| Crystal | Symmetry | System | Theory | Remark | Result |
|---|---|---|---|---|---|
| LiAuI4 | P21/c, No. 14 | nanosheet, 1 layer | r2SCAN+D3(BJ) | - | formation energy -0.68 eV per atom |
| ScGaInAlO6 | Cm, No. 8 | - | r2SCAN | doubtful: it includes the strain energy of another functional's geometry | formation energy -2.72 eV per atom |
| 3R-WS2 | R3m | sheet, 4 layers | PBE+D3(BJ) | - | mean distance to the nearest neighbour 2.409 Å; height between the outermost atoms 21.33 Å; mean spacing of the layers 6.058 Å |
| (11-20)-oriented CdZn surface | P-6m2, No. 187 | 7.3 Å film | PBE | - | density of states within about 0.2 eV of the Fermi level 0.450 states/eV per atom |